Calculated properties

Formula; Space group; Theory; Volume [Å³ per atom]
tetragonal Mo₅Ru; P4/mmm; DFT-PBEsol; 15